Task: estimate the optB88-vdW//rev-vdW-DF2 result for Ru(tmm)(CO)₃(ads) → Ru(CO)₃(ads) + tmm(ads) on O-precovered (8.9 per nm²) Ru(10-15) (1.69 nm² cell, tmm: trimethylenemethane) (remark: the same calculation in rev-vdW-DF2 missed its lab check on clean surfaces' barriers; the layer has a lower arrangement that the search missed; the layer rearranges into a higher form than its reference, and a lower one may exist; the search may have missed a lower arrangement of the layer).
Answer: energy of the transition state relative to the gas-phase reactant -1.67 eV